Crystal; Space group; Case; Functional; Remark; Result
NaNiF3; Pnma; (001)-oriented surface, terminated by 2 F, with F beneath, from the bulk band edges; DFT-HSE06; -; IP 8.09 eV
Tutton salt Cs2Cr(SO4)2·6H2O; -; (010)-oriented surface, O-terminated, with H beneath; r2SCAN+U; -; site-projected magnetic moment of the outermost Cr atoms 3.11 μ_B
Bi2OS2; P4/nmm; (001)-oriented surface, S-terminated, with Bi beneath, from the bulk band edges; r2SCAN+rVV10; -; CBM depth below vacuum 4.22 eV
CaMg3(CO3)4; R32; F(O), 9e site, x = 0.86, y = 0, z = 0.5, in the growth limit that most favours the defect; r2SCAN with HSE06 band edges; -; defect formation enthalpy with the Fermi energy at midgap 2.45 eV
MgB2O4; C2/c; (40-1)-oriented surface, O-terminated, with BO beneath, from the bulk band edges; DFT-r2SCAN; -; CBM depth below vacuum 0.15 eV
SrCaSn; Pnma; (100) surface, ending in Sr over Ca; DFT-r2SCAN; -; mean tensile surface stress (τ_11 + τ_22)/2 0.6 N/m
CaLu0.5Al1.5O4; Pnma; random mixed crystal; DFT-HSE06; -; theoretical E_g 5.99 eV
Ba3Hf2O7; I4/mmm; (112)-oriented surface, terminated by Ba (out of BaO), with O (out of BaO) and 2 O beneath; DFT-r2SCAN; -; Ba surface-atom displacement along the outward normal, referenced to the slab center -0.30 Å
Sr(SCN)2; C2/c; S(N), in equilibrium with the competing phases the host would decompose into; r2SCAN with HSE06 band edges; -; "charge-state +1 formation energy (E_F at the VB maximum) -0.25 eV; charge-state 0 formation energy (E_F at the VB maximum) 2.06 eV; charge-state -1 formation energy (E_F at the VB maximum) 5.35 eV; charge-state -2 formation energy (E_F at the VB maximum) 8.78 eV; charge-state -3 formation energy (E_F at the VB maximum) 13.68 eV"
chalcopyrite LiAlTe2; -; Al(Li), in the growth regime where the defect forms most readily; r2SCAN+rVV10 with HSE06 band edges; -; charge-state -4 formation energy (E_F at the VB maximum) 14.69 eV
BaTeS3; Pnma; Vac(S), 8d site (0.12, 0.51, 0.84); DFT-HSE06; further charges may be stable; "(+2/0) defect level above the top of the valence band 0.90 eV; (+2/0) defect level below the bottom of the conduction band 1.78 eV"
TmP5; P21/m; (010) surface, ending in half a plane of TmP over P, from the bulk band edges; DFT-HSE06; 4f levels left out; IP 5.21 eV
full-Heusler Pd2HfSn; -; (100)-oriented surface, terminated by 2 Pd, with HfSn beneath; DFT-r2SCAN; -; work function φ 4.41 eV
ordered SrPt2Ga1.5Al0.5; P-4m2; (101)-oriented surface, PtGa-terminated, with PtGa and PtGa beneath; DFT-r2SCAN; -; work function φ 4.62 eV
lithium gallosilicate bromide sodalite (Li4Ga3Si3O12Br); -; (211)-oriented surface, terminated by O (out of LiO), with half a layer of Li and O beneath, from the bulk band edges; DFT-HSE06; -; CBM depth below vacuum 2.92 eV
Ba2PdO3; Immm; (110)-oriented surface, terminated by half a layer of O, with Ba2PdO2 beneath, from the bulk band edges; DFT-HSE06; -; CBM depth below vacuum 2.70 eV